- (11-20)-oriented BaGeF6 surface in R-3m, 11.2 Å slab: vdW-DF-cx calculated smallest direct gap 5.543 eV